trigonal Ga$_{2}$Cu$_{2}$CaBa (P$\bar{3}$m1, No. 164) by GGA-PBEsol -> DOS near E$_{F}$ (about ±0.2 eV) 0.821 states/eV per atom, intraband plasma frequency ω$_{p}$ (isotropic average) 4.124 eV, ħω_p,ab 4.878 eV, free-carrier plasma energy in the c direction 1.853 eV, ρ × λ (directional average) 13.63 10⁻¹⁶ Ω m², basal-plane ρλ 9.922 10⁻¹⁶ Ω m²
trigonal CaRbSbCl$_{6}$ (P312, No. 149) by DFT-LDA (remark: doubtful: it relaxed to a cell whose proportions differ from the given one's by over 8%) -> V/N 30.3 Å3/atom
monoclinic Sr$_{2}$CAs$_{2}$ClBr (Cm, No. 8) by r²SCAN -> V/N 29.7 Å3/atom
Ag3Au3TaNbS8 (C222) by r²SCAN-L -> V/N 27.5 Å3/atom
Ta2NbTiS8 (Pmm2) by r²SCAN+D3(BJ) -> net magnetic moment μ 0.22 μB/atom
InAsO4 (I41/amd) by MS0 -> electron effective mass 0.23 m0
ZrTaV₂Ge₂ (No. 99) by PBEsol+DMFT -> largest persistent d-electron local moment in the paramagnet 0.157 μ_B, largest instantaneous d-shell magnetic moment 1.827 μ_B, ratio of the quasiparticle effective mass to the band mass 1.131
cubic AlNiFeTa (F$\bar{4}$3m, No. 216) by HSE -> net magnetic moment μ 0.50 μB/atom
trigonal PbGa$_{2}$Ni$_{2}$ (P$\bar{3}$m1, No. 164) by SCAN+rVV10 -> V/N 15.7 Å3/atom
orthorhombic AlGa$_{2}$N$_{2}$P (Imm2, No. 44), (001) biaxial strain, ε = +1.6% by r²SCAN -> theoretical electronic band gap 0.69 eV
InGaSSe (P3m1), +1.5% biaxial strain in the (0001) plane, other dimensions held by PBEsol+D3(BJ) -> theoretical lowest direct bandgap 0.459 eV
tetragonal Sb$_{4}$AlP$_{4}$As (I$\bar{4}$m2, No. 119) by HSE (remark: without LO-TO splitting) -> top zone-centre optical mode 425 cm^-1
rhombohedral Ga$_{2}$InB$_{2}$Sb$_{5}$ (R3m, No. 160) by GGA-PBEsol -> DOS near E$_{F}$ (about ±0.2 eV) 0.119 states/eV per atom, G$_{H}$ 32.25 GPa, E$_{VRH}$ 81.97 GPa, elastic modulus C$_{11}$ 97.72 GPa, elastic modulus C$_{12}$ 35.01 GPa, elastic modulus C$_{13}$ 35.45 GPa
rhombohedral Al$_{4}$C$_{3}$, under uniaxial strain of -3% in the [1$\bar{1}$00] direction by r²SCAN -> strain energy per atom 10.22 meV/atom, σ (uniaxial, tension positive) -9.592 GPa
trigonal PbRaTeO$_{6}$ (P312, No. 149) by r²SCAN+rVV10 (remark: doubtful) -> hole effective mass (harmonic mean over directions) 2.600 m0
LaSi2TaO8 (I-4m2) by r²SCAN (remark: doubtful) -> electron effective mass 2.41 m0